First-principles data

Ca2Ag3AuGe2S4Se4 (space group P2); DFT-HSE06; computed band gap: 1.60 eV
Cr₃Pd₇(010) slab (space group C2/m, No. 12), film thickness 7.7 Å; DFT-PBEsol (remark: not the ground state); computed band gap: 0.00 eV
Ti₂NbGe (space group P2₁/m, No. 11); DFT-HSE06; computed band gap: 0.00 eV
CaGeO3 (space group R-3), (11-20) surface, 7.7 Å film; DFT (LDA); computed band gap: 2.66 eV
NiV₂S₄ (space group C2/m, No. 12); vdW-DF2; computed band gap: 0.00 eV
Ca₂Cu (space group Pnma, No. 62); DFT-PBEsol; computed band gap: 0.00 eV
Pt2Sn (space group I4/mmm), (100) surface, 3.9 Å film; DFT-r2SCAN; computed band gap: 0.00 eV
Z-phase TaCrN(101) slab (space group P4/nmm, No. 129), film thickness 11.1 Å; TM; computed band gap: 0.00 eV
Nb2In5 (space group P4/mbm), (100) surface, 10.0 Å film; DFT-HSE06; computed band gap: 0.00 eV
La₂IrPd(110) slab (space group P4/mmm, No. 123), film thickness 7.6 Å; DFT-r2SCAN; computed band gap: 0.00 eV
Mg₃WRh₄(100) slab (space group I4/mmm, No. 139), film thickness 4.3 Å; DFT-HSE06; computed band gap: 0.00 eV
Sc2NO (space group C2/c), (001) surface, 11.1 Å film; HISS; computed band gap: 0.00 eV